We ran DFT (r2SCAN) on the 189Os Mössbauer spectrum of CrO6OsRb in P312 and found that its Os quadrupole coupling constant is 6.30 mm/s, its Os-site Vzz is 8.84 ×10²¹ V/m² and its EFG asymmetry parameter η at the Os site is 0.32. When the 189Os Mössbauer spectrum of Ce3Os in Pnma is calculated with DFT (r2SCAN), the Os quadrupole coupling constant is 23.35 mm/s, the Os-site Vzz is 32.8 ×10²¹ V/m² and the EFG asymmetry parameter η at the Os site is 0.10. We ran DFT (r2SCAN) on the 189Os Mössbauer spectrum of Bi5Os2O12 in C2/m and found that its Os quadrupole coupling constant is 21.27 mm/s, its Os-site Vzz is 29.9 ×10²¹ V/m² and its EFG asymmetry parameter η at the Os site is 0.92. When the 189Os Mössbauer spectrum of YOsPO in P4/nmm is calculated with DFT (r2SCAN), the Os quadrupole coupling constant is 16.57 mm/s, the Os-site Vzz is 23.3 ×10²¹ V/m² and the EFG asymmetry parameter η at the Os site is 0.00. We ran DFT (r2SCAN) on the 189Os Mössbauer spectrum of Na2O6OsTl2 in C2/m and found that its Os quadrupole coupling constant is 6.16 mm/s, its Os-site Vzz is 8.65 ×10²¹ V/m² and its EFG asymmetry parameter η at the Os site is 0.84. When the 189Os Mössbauer spectrum of Cl6CuOs in C2/m is calculated with r²SCAN+rVV10, the Os quadrupole coupling constant is 10.14 mm/s, the Os-site Vzz is 14.2 ×10²¹ V/m² and the EFG asymmetry parameter η at the Os site is 0.16. We ran DFT (r2SCAN) on the 189Os Mössbauer spectrum of NpO6OsPb in P-31c and found that its Os quadrupole coupling constant is -3.04 mm/s, its Os-site Vzz is -4.27 ×10²¹ V/m² and its EFG asymmetry parameter η at the Os site is 0.33. We ran DFT (r2SCAN) on the 121Sb Mössbauer spectrum of Ba4MgO8Sb in Cmmm and found that its Sb quadrupole coupling constant is -0.56 mm/s, its Sb-site Vzz is 1.28 ×10²¹ V/m² and its EFG asymmetry parameter η at the Sb site is 0.34. We ran DFT (r2SCAN) on the 189Os Mössbauer spectrum of H7Na3Os in P4_2/mnm and found that its Os quadrupole coupling constant is -7.92 mm/s, its Os-site Vzz is -11.1 ×10²¹ V/m² and its EFG asymmetry parameter η at the Os site is 0.64. We ran r²SCAN+rVV10 on the 189Os Mössbauer spectrum of C14H12Cl2N2O2Os in C2/c and found that its Os quadrupole coupling constant is 26.04 mm/s, its Os-site Vzz is 36.6 ×10²¹ V/m² and its EFG asymmetry parameter η at the Os site is 0.00. We ran r²SCAN+rVV10 on the 189Os Mössbauer spectrum of Ag2Br6Os in R-3 and found that its Os quadrupole coupling constant is 21.61 mm/s, its Os-site Vzz is 30.3 ×10²¹ V/m² and its EFG asymmetry parameter η at the Os site is 0.46. We ran r²SCAN+rVV10 on the 121Sb Mössbauer spectrum of La6PtSb2 in P-62m and found that its Sb quadrupole coupling constant is -0.39 mm/s, its Sb-site Vzz is 0.89 ×10²¹ V/m² and its EFG asymmetry parameter η at the Sb site is 0.15. We ran DFT (r2SCAN) on the 189Os Mössbauer spectrum of F6FrOs in R-3 and found that its Os quadrupole coupling constant is -1.10 mm/s, its Os-site Vzz is -1.55 ×10²¹ V/m² and its EFG asymmetry parameter η at the Os site is 0.00. When the 189Os Mössbauer spectrum of RbOs2O6 in Fd-3m is calculated with DFT (r2SCAN), the Os quadrupole coupling constant is -6.07 mm/s, the Os-site Vzz is -8.52 ×10²¹ V/m² and the EFG asymmetry parameter η at the Os site is 0.27. When the 189Os Mössbauer spectrum of LiO6OsPb2 in I4/m is calculated with DFT (r2SCAN), the Os quadrupole coupling constant is -3.39 mm/s, the Os-site Vzz is -4.76 ×10²¹ V/m² and the EFG asymmetry parameter η at the Os site is 0.00. We ran DFT (r2SCAN) on the 189Os Mössbauer spectrum of CsO8OsP2 in P-3 and found that its Os quadrupole coupling constant is -2.10 mm/s, its Os-site Vzz is -2.95 ×10²¹ V/m² and its EFG asymmetry parameter η at the Os site is 0.45.